| compound | symmetry | system | theory | remark | result | experimental value |
|---|---|---|---|---|---|---|
| CrMo3C2N2 | P-3m1 | - | GGA-PBEsol | doubtful | density of states within about 0.2 eV of the Fermi level 0.397 states/eV per atom; shear modulus (Hill average) 267.2 GPa; Young's modulus (Hill average) 649.1 GPa; elastic constant C11 675.7 GPa; elastic constant C12 188.3 GPa; elastic constant C13 213.9 GPa | - |
| monoclinic intermetallic NiCu3 (010) surface | C2/m | 5.0 Å thick | GGA-PBEsol | doubtful | density of states within about 0.2 eV of the Fermi level 0.560 states/eV per atom | - |
| hexagonal indium carbide (InC) | P63/mmc | (0001) facet, 7.5 Å thick | revPBE+D3(BJ) | doubtful | density of states within about 0.2 eV of the Fermi level 0.772 states/eV per atom | - |
| orthorhombic HfZr2CN2 (010) surface | Imm2 | 4.6 Å thick | GGA-PBE | - | density of states within about 0.2 eV of the Fermi level 0.461 states/eV per atom | - |
| WPt3 | I4/mmm | (100) surface, 7.8 Å film | GGA-PBE | - | density of states within about 0.2 eV of the Fermi level 0.642 states/eV per atom | - |
| ZrNbC2 | R-3m | (11-20) surface, 4.8 Å film | GGA-PBE | - | density of states within about 0.2 eV of the Fermi level 0.533 states/eV per atom | - |
| cubic Ni | Fm-3m | - | GGA-PBE | - | density of states within about 0.2 eV of the Fermi level 1.598 states/eV per atom; mean Fermi velocity 2.941 10⁵ m/s; spin polarisation near the Fermi level -78.95 %; largest spin moment on one atom 0.669 μB | ordered moment = 0.6 μB (fcc, for Ni, 0 K, neutron diffraction) |
| orthorhombic iron nickel boride (FeNiB) | Ima2 | (010) facet, 10.0 Å thick | LDA | - | density of states within about 0.2 eV of the Fermi level 0.737 states/eV per atom; spin polarisation near the Fermi level -51.16 %; largest spin moment on one atom 2.838 μB | - |
| cubic Ta (001) surface | Im-3m | 5.0 Å thick | GGA-PBE | - | density of states within about 0.2 eV of the Fermi level 0.810 states/eV per atom | - |
| Co3Pt | Pm-3m | (111) surface, 4.2 Å film | GGA-PBEsol | - | density of states within about 0.2 eV of the Fermi level 1.039 states/eV per atom; spin polarisation near the Fermi level -69.20 %; largest spin moment on one atom 1.772 μB | - |
| hexagonal molybdenum chromium nitride (Mo3CrN4) | P-6m2 | - | GGA-PBEsol | - | density of states within about 0.2 eV of the Fermi level 0.513 states/eV per atom; shear modulus (Hill average) 226.6 GPa; Young's modulus (Hill average) 566.7 GPa; elastic constant C11 637.7 GPa; elastic constant C12 221.7 GPa; elastic constant C13 219.5 GPa | - |
| monoclinic TaNbCN (010) surface | Cm | 6.0 Å thick | GGA-PBE | - | density of states within about 0.2 eV of the Fermi level 0.666 states/eV per atom | - |
| tetragonal intermetallic BaMg2Pb2 (100) surface | P4/nmm | 7.4 Å thick | GGA-PBEsol | - | density of states within about 0.2 eV of the Fermi level 0.598 states/eV per atom | - |
| intermetallic NaHg2 | - | film with its surfaces parallel to the (10-10) planes, thickness: approx. 14 Å | revPBE | - | density of states within about 0.2 eV of the Fermi level 0.393 states/eV per atom | - |
| HfVS4 | P2/m | sheet, 2 layers | PBE+D3(BJ) | - | density of states within about 0.2 eV of the Fermi level 0.457 states/eV per atom; spin polarisation near the Fermi level 91.47 %; largest spin moment on one atom 1.022 μB | - |
| tetragonal intermetallic RuFe2Ni (110) surface | P4/mmm | 4.2 Å thick | LDA (VWN) | - | density of states within about 0.2 eV of the Fermi level 1.843 states/eV per atom; spin polarisation near the Fermi level -7.03 %; largest spin moment on one atom 2.806 μB | - |